DFT results

Within DFT-r2SCAN, PdNi₆Cu₃Sn₂ (P3̄m1, trigonal) is found to have an a-axis lattice constant of 4.142 Å, a c lattice constant of 10.19 Å, a theoretical density of 9.721 g cm⁻³ and an average nearest-neighbor distance ⟨dNN⟩ of 2.503 Å.
Within DFT-r2SCAN, Fe₇Si (I4/mmm, tetragonal) is found to have an electronic DOS in a window of about ±0.2 eV centered on the Fermi energy of 0.634 states/eV per atom, a degree of spin polarisation around EF of -43.38 % and a largest on-site spin moment of 2.629 μB.
Within GAM, Zr3ScPt4Pd8 (I4/mmm) is found to have an electronic DOS in a window of about ±0.4 eV centered on the Fermi energy of 0.149 states/eV per atom.
ZrAgAl (P6̄2m, hexagonal) was studied in N12, where its ΔHf equals -0.24 eV per atom.
gallium(III) sulfide (I4₁md, tetragonal) (+2% uniaxial strain along [001]) was studied in PBE0, where its theoretical minimum direct band gap equals 4.282 eV. Experiment gives unstrained Ga2S3 (Cc) a band gap of 3.2 eV.
Within DFT-HSE06, Zn4Sn3SiP8 (C2) (+2.4% biaxial strain in the (001) plane, other dimensions held) is found to have a theoretical minimum direct band gap of 1.701 eV, a strain-induced change in total energy of 13.50 meV/atom and an average of the two in-plane principal stresses (tension taken as positive) of 4.064 GPa.
Within LC-ωPBE, La₃FeO₆ (Cmc2₁, orthorhombic) is found to have a theoretical energy band gap of 9.66 eV.
iridium disulfide (R3̄m, rhombohedral) was studied in MN12-L, where its theoretical energy band gap equals 0.00 eV. As measured, IrS2 (Pnma) has an optical gap of 0.9 eV (300 K, direct).